Computed values

Formula	Symmetry	Case	Method	Remark	Result
layered h-AlN (constrained flat) with 25% Y on the cation sublattice and the dopants successively filling adjacent c-planes	-	Al36Y12N48 periodic cell, no epitaxial constraint, relaxed lattice	r²SCAN	not checked against measurements	energy relative to the wurtzite phase 322.9 meV per formula unit
molybdenum monocarbide	P-6m2, No. 187	Mg(Mo) defect, rich limits from the elemental reference phases or the onset of spontaneous vacancy formation, neglecting secondary compound phases	PBEsol on r²SCAN geometries	not checked against measurements	solution energy (Mo-rich, Mg from bulk Mg) 3.72 eV; solution energy (C-rich, Mg from bulk Mg) 3.27 eV
H at an interstitial site in amorphous In-Sn oxide (In:Sn = 9:1 at. ratio)	-	average over samples	HSE06 (relaxed in HSE06) + transition-state theory with r²SCAN prefactors	a learned potential made the glass; the activation energy is too high, to judge by measurements on In-Ga-Zn oxides	log10 of the defect's diffusivity in cm²/s (at 100 °C, Fermi level at the conduction band minimum, with trapping at charge -1) -17.3; log10 of the defect's diffusivity in cm²/s (at 200 °C, Fermi level at the conduction band minimum, with trapping at charge -1) -13.9; log10 of the defect's diffusivity in cm²/s (at 300 °C, Fermi level at the conduction band minimum, with trapping at charge -1) -11.7; log10 of the defect's diffusivity in cm²/s (at 400 °C, Fermi level at the conduction band minimum, with trapping at charge -1) -10.2
GaN capped with SiO2 on its polar surfaces	-	N atom (bonded to 4 Ga at 1.96 to 2.00 Å; 2.9 Å from the defect's centre; 1.6 Å into the GaN from the interface at the Ga face (0001) of GaN) at an N vacancy (charge -1; 3.9 Å into the GaN from the interface at the Ga face (0001) of GaN) in a stack	PBEsol ΔSCF on HSE06 geometries	atoms' shifts narrowly missed their lab check; one small model of the interface	core-level N 1s binding-energy shift (relative to the mean line inside the GaN without the defect) -0.57 eV; initial-state part of the N 1s shift (relative to the mean line inside the GaN without the defect) -0.51 eV; final-state (screening) part of the N 1s shift (relative to the mean line inside the GaN without the defect) -0.06 eV
bilayer of a-HfO2 on top of a-Al2O3	-	interstitial H (charge -1; 2.3 Å into the amorphous HfO2 from the interface; nearest its centre are H at 0.0 Å, Hf at 2.0 Å and Hf at 2.0 Å) in a stack	PBEsol on HSE06 geometries	atoms' shifts narrowly missed their lab check; one small model of the interface	initial-state O 1s binding-energy shift caused by the defect (one atom 3.6 Å from the defect's centre, the higher in value of 2 sorts there) -0.30 eV; initial-state Al 2p binding-energy shift caused by the defect (one atom 3.7 Å from the defect's centre) -0.19 eV; initial-state Hf 4f binding-energy shift caused by the defect (one atom 3.7 Å from the defect's centre) -0.33 eV; initial-state O 1s binding-energy shift caused by the defect (one atom 3.7 Å from the defect's centre) -0.23 eV
a-Si:H supercell of composition H12Si108 (hydrogen atomic fraction 10%)	-	reaction Si-Si + H2S → Si-SH + H-Si of one molecule with one Si-Si bond, at one 2.39 Å bond selected for its low-energy transition state, attacked Si coordinated to 4 Si, leaving Si to 4 Si at 94°, 120° and 124° to that bond	r²SCAN on r²SCAN+rVV10 geometries	not checked against measurements; a learned potential made the glass; some cells of the glass have a lower form	energy of the molecule beside the bond before it reacts (relative to the free gas and the empty glass) 0.35 eV
single titanium adatom on silver (111) subjected to 1.5% in-plane biaxial compression	-	-	transition-state theory on PBEsol with r²SCAN+rVV10's prefactor	not checked against measurements; only a scale, as the barrier is under 3 kT	rate per path of hopping in the easiest direction (25 °C) 7.3e+11 s⁻¹; rate per path of hopping in the easiest direction (100 °C) 8.6e+11 s⁻¹; rate per path of hopping in the easiest direction (250 °C) 1e+12 s⁻¹; rate per path of hopping in the easiest direction (400 °C) 1.2e+12 s⁻¹
clean AlN(000-1)-2×2 with Al adatoms	-	reaction N2H4(g) → NH2* + NH2* (dissociative adsorption; NH2 goes to the Al adatom and NH2 to the N rest atom) at an adatom and the nearest rest atom (bare Al and bare N), 1.00 nm² cell	transition-state theory on RPBE//r²SCAN+rVV10	r2SCAN+rVV10 missed its lab check on barriers	log10 of the rate of crossing the barrier in s⁻¹ (from the gas at 1 Torr, per free site, 1100 °C) 3.1; log10 of the rate of crossing the barrier in s⁻¹ (from the gas at 1 Torr, per free site, 1350 °C) 3.0; log10 of the rate of crossing the barrier in s⁻¹ (from the gas at 1 Torr, per free site, 1600 °C) 2.9; log10 of the rate constant of crossing the barrier in s⁻¹ (from the adsorbed state, 1100 °C) 8.4; log10 of the rate constant of crossing the barrier in s⁻¹ (from the adsorbed state, 1350 °C) 9.1; log10 of the rate constant of crossing the barrier in s⁻¹ (from the adsorbed state, 1600 °C) 9.5